Calculated properties

oxygen vacancy with 2 incorporated fluorine atoms near the interface of amorphous HfO2 on amorphous InGaZnO4, z = 5.7 Å into amorphous HfO2, with z = 0 at interface 1 / r2SCAN (remark: one site in one model; a lower structure may be missing; not checked against measurements) / Eb (positive = bound) vs. 2 isolated interstitial F atoms 5.5 Å into a-HfO2, EF at midgap of a-InGaZnO4: 1.64 eV / binding energy relative to 2 separated F interstitials 5.5 Å deep in amorphous HfO2 (positive for binding), with the Fermi level at the a-InGaZnO4 CBM: 1.64 eV